B2H6 adsorbed on Ru(0001), with a quarter layer of O in hcp hollows (2×2), coverage 0.99 per nm², intact; RPBE (remark: at best metastable, as a reacted form is lower in r2SCAN+rVV10); d<sub>min</sub>(H_ads-Ru_surf): 1.92 Å